DFT (r2SCAN) predicts that intermetallic Ba4Zn3Al in Pmm2, #25 has a largest Zn–ligand distance in the first coordination shell of 2.498 Å. DFT (r2SCAN) gives ordered ZnSe0.125Te0.875 in Pmm2, #25 a largest Zn–ligand distance in the first coordination shell of 2.656 Å. hybrid DFT (HSE06) predicts that Zn4SeTe2S in Cm, #8 (+1.6% uniaxial strain along [001]) has a largest Zn–ligand distance in the first coordination shell of 2.680 Å and a strain averaged over the two transverse directions of -0.431 %. hybrid DFT (HSE06) predicts that ordered Mg0.5Zn0.5Te in Pmn21, #31 (+1% uniaxial strain along [100]) has a largest Zn–ligand distance in the first coordination shell of 2.694 Å and a strain averaged over the two transverse directions of -0.294 %. DFT (r2SCAN) predicts that Ca8Mg5Zn in Cmmm (at 2 GPa) has a largest Zn–ligand distance in the first coordination shell of 3.221 Å and a volume strain εV of -6.865 %. DFT (r2SCAN) predicts that Zr2Zn3Al3 in Pmmm (-1.5% biaxial strain in the (100) plane) has a largest Zn–ligand distance in the first coordination shell of 2.865 Å and a (100) out-of-plane strain of 0.876 %. DFT (r2SCAN) predicts that intermetallic Ca4Mn3Zn in Pmm2, #25 (at 1.5 GPa) has a largest Zn–ligand distance in the first coordination shell of 2.662 Å and a volume strain εV of -4.938 %. DFT (r2SCAN) predicts that intermetallic AuCuZn2 in Pmmn, #59 (-1.6% biaxial strain in the (001) plane) has a largest Zn–ligand distance in the first coordination shell of 2.792 Å. DFT (r2SCAN) gives intermetallic Ag2Zn5Al in Pbam, #55 a largest Zn–ligand distance in the first coordination shell of 2.835 Å. DFT (r2SCAN) predicts that Sc2Ni2Zn in Immm (-1.5% biaxial strain in the (010) plane) has a largest Zn–ligand distance in the first coordination shell of 2.466 Å and a (010) out-of-plane strain of 1.315 %. hybrid DFT (HSE06) predicts that Cu2ZnSiSe4 in Pmn21, #31 (+1% biaxial strain in the (010) plane) has a largest Zn–ligand distance in the first coordination shell of 2.528 Å and a (010) out-of-plane strain of -0.798 %.